Calculated properties

| Compound | Symmetry | Case | Method | Remark | Calculated largest spacing between adjacent energy levels near the Fermi level [eV] | Calculated gap between the highest occupied and lowest unoccupied levels [eV] | experimental value |
|---|---|---|---|---|---|---|---|
| germanium diselenide (GeSe2) | I-42d | tin-on-germanium substitution, 1 in 10 | TPSSh | - | 2.451 | 2.451 | undoped GeSe2 (amorphous): optical gap 2.25 eV |
| HgCdSSe | Cm | - | HISS+SOC | - | 1.121 | 1.121 | - |
| ordered ZnS0.5Se0.5 | Pmc21 | aluminum-on-zinc substitution (site 3 of 4), 1 in 16 | DFT-HSE06 | - | 2.510 | 0.000 | - |
| Zn2NI | Pnma | bromine-on-iodine substitution, 1 in 8 | DD-r2SCANH | - | 3.348 | 3.348 | - |
| MgGeP2 | I-42d | As substituting for P, 1 in 16 | DFT-HSE06 | - | 2.094 | 2.094 | undoped MgGeP2 (sphalerite, F-43m): band gap 2.0 eV |
| ordered Cd0.75Hg0.25S | P-43m | gold-on-cadmium substitution, 1 in 12 | DFT-PBEsol | - | 0.223 | 0.000 | - |
| CuLaSrTe3 | Cmcm | zinc-on-copper substitution, 1 in 6 | MS-B86bl | - | 0.997 | 0.000 | - |
| YNa2KCl6 | R3 | neutral yttrium-on-sodium antisite defect (site 2 of 2), 30-atom cell | sX-LDA | - | 5.404 | 0.365 | - |
| rhombohedral graphite (carbon) | - | substitutional germanium impurity, 1 in 50 | DFT-HSE06 | - | 0.397 | 0.397 | undoped C (phase not stated): band gap 5.3 eV |
| Ca2GeP2 | Cmc21 | neutral missing germanium atom, 30-atom cell | DFT-HSE06 | doubtful: the run may have ended in a false, metastable or unconverged electronic or spin state | 0.473 | 0.000 | - |
| potassium manganese chloride (KMnCl3) | I4/mcm | - | mBEEF | - | 3.877 | 3.877 | - |
| BeCu2Cl4 | I-42m | - | OFR2 | - | 2.145 | 2.145 | - |